{"compound": "gaseous InCl2(NC4H8)", "system": "name: dichloro(pyrrolidino)indium", "method": "ωB97X-D3(BJ)", "zero-point vibrational energy (ZPVE) [eV]": 3.322}
{"compound": "gaseous IrO2I2⁺", "system": "singlet, rearranged, cation of: diiododioxoiridium", "method": "ωB97X-D3(BJ)", "zero-point vibrational energy (ZPVE) [eV]": 0.209, "ω_min (harmonic) [cm⁻¹]": 54, "highest harmonic vibrational frequency [cm⁻¹]": 1124}
{"compound": "gaseous SiBr2I2⁻", "system": "doublet, anion of: dibromodiiodosilane", "method": "ωB97X-D3(BJ)", "zero-point vibrational energy (ZPVE) [eV]": 0.099, "ω_min (harmonic) [cm⁻¹]": 43, "highest harmonic vibrational frequency [cm⁻¹]": 406}
{"compound": "gaseous GeCl3(dmp)⁺", "system": "doublet, cation of: trichloro(3-dimethylaminopropyl)germane", "method": "ωB97X-D3(BJ)", "zero-point vibrational energy (ZPVE) [eV]": 4.712}